DFT results

α-cristobalite SiO2 (101) with silanol number α_OH = 4.9 nm⁻² (single silanols), surface O atom (bonded to Si, and to N of the adsorbate; 0.1 Å below the adsorbate-free surface's top heavy atom) beside reacted NH (turned into NH2 (with H from the slab, on O)), θ = 0.61 nm⁻² | PBEsol ΔSCF on r2SCAN+rVV10 geometries (remark: its lab check passed, but had no case like this; other products may be lower) | O 1s BE (vs. E_vac of the adsorbate-free surface, one-point calibration to experiment): 538.86 eV | O 1s CLS relative to the substrate component: 0.92 eV